Calculated properties

YFeGa5 (P4/mmm) was studied in r2SCAN meta-GGA, where its normalized volume derivative of the magnetic moment, (V/M)(dM/dV) equals 1.45 and its bulk modulus of elasticity equals 84.1 GPa. Within r2SCAN meta-GGA, trigonal InRhIrO6 (P-31c) is found to have a normalized volume derivative of the magnetic moment, (V/M)(dM/dV) of 0.03 and a bulk modulus of elasticity of 171 GPa.